{"compound": "Rb2SiF6", "space_group": "Fm-3m", "method": "SevenNet-l3i5 (machine-learned potential)", "cell volume per atom [Å3/atom]": 17.6}